Q: What does GFN1-xTB (tight binding) give for h-BN (uniaxially strained by -0.8% along [11-20])?
A: The conduction-band effective mass is 0.71 m₀.

Measurements on SiC (P63mc) find an electron mass of 0.36 m_e (4H, 300 K).
Task: estimate the DFT-PBE result for 4H-SiC.
Answer: conduction-band effective mass 0.35 m₀

Q: What does PET-OMat-S (machine-learned potential) give for cubic Ta3SiC4 (P-43m)?
A: The softest optical mode frequency at q = 0 (negative if unstable) is 115.4 1/cm.

Task: estimate the PET-MAD-S 1.6 (machine-learned potential) result for hexagonal Na6CSe (P-6m2).
Answer: atomic volume 22.3 Å^3/atom